Simulation summary

HSE predicts that the hexagonal ScAgGa(112̄0) surface (P6₃/mmc) (d_slab = 4.4 Å) (remark: doubtful) has a work function of 3.99 eV.
DFT-LDA predicts that the tetragonal Cr₃Pd₂(1 1 0) surface (I4/mmm) (d_slab = 3.9 Å) (remark: doubtful: the cells may be in different spin or electronic states, so their differences needn't come from the stated change) has a work function of 5.22 eV.
HSEsol predicts that the (100) surface of AgCuNiSn (Ama2) (8.7 Å film) has a work function of 4.73 eV.
vdW-DF2 predicts that the hexagonal Y₆FeSn₂(101̄0) surface (P6̄2m) (d_slab = 7.0 Å) has a work function of 2.85 eV.
GGA-PBEsol predicts that the trigonal HfNbCN(112̄0) surface (P3m1) (d_slab = 4.7 Å) has a work function of 3.92 eV.
DFT-LDA gives the hexagonal Be₂Hf(112̄0) surface (P6/mmm) (d_slab = 11.3 Å) a work function of 4.42 eV.
HSE predicts that the (10-10) surface of La6RhSn2 (P-62m) (14.7 Å film) has a work function of 2.42 eV.
GGA-PBEsol predicts that the rock salt gallium monophosphide(0 0 1) surface (Fm3̄m) (d_slab = 10.2 Å) has a work function of 4.68 eV. Experimentally, GaP (F-43m) has a work function of 4.8 eV.
r2SCAN+SOC predicts that the trigonal LaScNi₂Sn₂(101̄0) surface (P3̄m1) (d_slab = 15.3 Å) has a work function of 4.59 eV.
HISS gives the tetragonal Ti₅Ni₃(1 1 0) surface (P4/mmm) (d_slab = 10.5 Å) a work function of 3.93 eV.
mBEEF gives the (001) surface of ScHfNi (Pnma) (7.6 Å film) a work function of 3.01 eV.
r2SCAN+SOC predicts that the rhombohedral PtAg(101̄1) surface (R3̄m) (d_slab = 9.6 Å) has a work function of 4.74 eV.
r2SCAN+D3(BJ) predicts that the (10-10) surface of Au7Cu2 (P-62m) (6.7 Å film) (remark: doubtful) has a work function of 5.15 eV.
GGA-PBEsol predicts that the (100) surface of Y5NiSe4 (I4/m) (8.9 Å film) has a work function of 2.84 eV.
HSE12s predicts that the tetragonal Co₂PtNi(1 0 0) surface (I4/mmm) (d_slab = 5.4 Å) (remark: doubtful: the cells may be in different spin or electronic states, so their differences needn't come from the stated change) has a work function of 4.38 eV.
r²SCAN predicts that the orthorhombic RhNi₃Si₂(0 1 0) surface (Pmc2₁) (d_slab = 6.9 Å) has a work function of 4.67 eV.